DFT results

[PET-OMat-S (machine-learned potential)] HfSi2CGe2 (Imm2) (remark: without LO-TO splitting): ω_max(Γ) = 716 cm^-1
[HSE06@PBE] WHfLi2O6 (R3), -1.5% [0001] uniaxial strain: calculated bandgap = 4.9 eV
[GGA-PBEsol] InSc3Y3N7 (R3m), +0.75% isotropic strain within the (0001) plane: out-of-plane strain ε⊥ for the (0001) orientation = -0.391 %
[r2SCAN+rVV10] LiTi3Se6 (P-3m1) (remark: doubtful: it includes the strain energy of another functional's geometry): heat of formation = -1.3 eV atom⁻¹
[GGA-PBE] TiFe (Pm-3m), at 8 GPa (remark: doubtful): near-Fermi-level density of states (DOS, window half-width ≈ 0.2 eV) = 0.273 states/eV per atom
[GGA-PBEsol] Cu2CdSnO4 (P312), +2% biaxial strain in the (10-10) plane (remark: doubtful): energy relative to the unstrained structure = 7.956 meV atom⁻¹
[HSE06@PBE] ordered Sn0.25Si0.75O2 (C2): calculated minimum vertical band gap = 5.291 eV
[PET-OMat-S (machine-learned potential)] VZr3B4 (Pm): minimum optical phonon frequency ω_min at the Γ point (imaginary modes negative) = 170.0 cm^-1
[r²SCAN] NbTaAg2O6 (R3), +2.4% isotropic strain within the (11-20) plane (remark: doubtful): harmonic average of the effective mass of holes over crystal directions = 1.900 m₀
[AM05] Ge (P6_3/mmc): near-Fermi-level density of states (DOS, window half-width ≈ 0.2 eV) = 0.454 states/eV per atom
[r²SCAN] Hg6AgAu (R-3m) (remark: doubtful): near-Fermi-level density of states (DOS, window half-width ≈ 0.2 eV) = 0.301 states/eV per atom
[GGA-PBEsol] Ba2Ni2OS2F2 (I4/mmm): density = 5.800 g/cm3, ⟨dNN⟩ = 2.364 Å, a-axis lattice constant = 3.994 Å, cell parameter along the c axis = 18.32 Å, average of the 2 shortest interatomic distances from the Ni site = 1.997 Å